Computed values

- BCl5GeH3PSi [P2_1/m, monoclinic], at 1 GPa: r2SCAN+D3(BJ) (remark: doubtful) harmonic average of the effective mass of holes over crystal directions 1.784 m_e
- NaO5PZr [C2/c, monoclinic], +3.6% biaxial strain in the (001) plane: BLYP (remark: doubtful) harmonic average of the effective mass of holes over crystal directions 0.928 m_e
- AlInP2 [P-4m2, tetragonal]: GGA-PBEsol harmonic average of the effective mass of holes over crystal directions 0.248 m_e
- AlBa2GaH2Sn2 [P3m1, trigonal], +2.25% uniaxial strain along [0001], other dimensions held: r²SCAN harmonic average of the effective mass of holes over crystal directions 0.114 m_e, strain-induced change in total energy 1.877 meV/atom, longitudinal stress in uniaxial tension (+) or compression (−) 1.220 GPa
- C2H9N4Te4P [Cc, monoclinic]: r2SCAN+D3(BJ) (remark: doubtful: two programs disagree under rVV10) harmonic average of the effective mass of holes over crystal directions 0.967 m_e
- SSe2Zn3 [P3m1, trigonal]: r²SCAN harmonic average of the effective mass of holes over crystal directions 0.365 m_e
- B3 BeTe, +1.6% biaxial strain in the (111) plane, other dimensions held: GGA-PBEsol harmonic average of the effective mass of holes over crystal directions 0.289 m_e, strain-induced change in total energy 5.223 meV/atom, mean in-plane stress σ∥ (positive = tensile) 2.294 GPa
- CdS [R3m, rhombohedral], -3% uniaxial strain along [1-100]: r²SCAN harmonic average of the effective mass of holes over crystal directions 0.416 m_e, strain-induced change in total energy 3.555 meV/atom, longitudinal stress in uniaxial tension (+) or compression (−) -1.353 GPa; vs experiment: unstrained CdS (phase not stated): hole mass = 0.8 m_e (weighted average)
- F6NO2P [C2/m, monoclinic]: LDA (remark: doubtful) harmonic average of the effective mass of holes over crystal directions 5.464 m_e
- CuF6Rb [R-3m, rhombohedral], on the lattice of RbAgF6: rSCAN harmonic average of the effective mass of holes over crystal directions 5.569 m_e
- K3NbSe2Te2 [Fmm2, orthorhombic]: PBEsol+D3(BJ) harmonic average of the effective mass of holes over crystal directions 0.657 m_e
- Ga2S4Zn [P-3m1, trigonal], on the lattice of ZnIn2S4: rev-vdW-DF2 (remark: doubtful: the gap is so narrow that the bands may be inverted) harmonic average of the effective mass of holes over crystal directions 0.456 m_e
- Cs3NaNb4O12 [Im-3m]: HSE06 (remark: doubtful) harmonic average of the effective mass of holes over crystal directions 0.962 m_e
- InN2Sc [R-3m, rhombohedral]: r²SCAN harmonic average of the effective mass of holes over crystal directions 0.422 m_e
- Ge5N8Sn [F-43m, cubic], on the lattice of SnSi5N8: GGA-PBEsol harmonic average of the effective mass of holes over crystal directions 0.906 m_e, Hill shear modulus 157.9 GPa, aggregate Young's modulus Y (VRH) 419.9 GPa, elastic stiffness coefficient c11 532.4 GPa, elastic stiffness coefficient c12 350.7 GPa
- Ga2Se3S2 [Cm]: r2SCAN+D3(BJ) (remark: doubtful) harmonic average of the effective mass of holes over crystal directions 0.752 m_e